DFT results

trigonal Ac2O3 [#164] by HSE06 hybrid DFT => calculated largest eigenvalue gap in the neighborhood of the Fermi level 4.967 eV, calculated HOMO-LUMO gap 4.967 eV
monoclinic Cs2I3Br [#8] by HSE06 hybrid DFT => calculated electronic band gap 2.83 eV
rhombohedral CaCu2Al [#160], (11-20) face, 6.3 Å thick film by HSE12s (remark: doubtful: it includes the strain energy of another functional's geometry) => surface formation energy 1.01 J/m^2
tetragonal InAl2NP2 [#119], (1 0 0) face, 7.5 Å thick film by DFT (PBEsol) => E_vac − E_VBM 4.83 eV
tetragonal Mg2ScSn [#123] by r2SCAN meta-GGA => length of lattice vector a 4.357 angstrom, cell parameter along the c axis 4.560 angstrom
monoclinic NaRuBi2O6 [#14], (0 0 1) face, 12.0 Å thick film by DFT (PBEsol) (remark: not the ground state) => density of states within about 0.2 eV of the Fermi energy 0.372 states/eV per atom, DOS spin polarization near EF -1.49 %, maximum spin magnetic moment on a single atom 1.421 μB
beta-LiFePO4, Ga atom occupying a Fe lattice site (Ga_{Fe}), sublattice concentration 1/4 by r2SCAN meta-GGA => cell spin magnetic moment 11 μB, maximum spin magnetic moment on a single atom 3.434 μB
orthorhombic PtPd5GeSi2 [#38], (0 1 0) face, 5.6 Å thick film by DFT-LDA (remark: doubtful: the k-mesh, or the interpolation on it, may be too coarse) => workfunction 4.87 eV
monoclinic HfTa5C6 [#12], Mn atom occupying a Ta lattice site (Mn_{Ta}) (site 3 of 3), sublattice concentration 1/15 by SevenNet-l3i5 (machine-learned potential) => ΔE_sub 2.46 eV
rhombohedral Y4Zn3Al [#166], (10-10) face, 4.3 Å thick film by DFT (PBEsol) => surface formation energy 1.30 J/m^2
orthorhombic Sr4Hf4O11 [#25] by SevenNet-0 (machine-learned potential) => ΔHf -3.21 eV/atom
cubic MgHg3Te4 [#215], Ag atom occupying a Hg lattice site (Ag_{Hg}), sublattice concentration 1/12 by SG4 => ΔE_sub 0.57 eV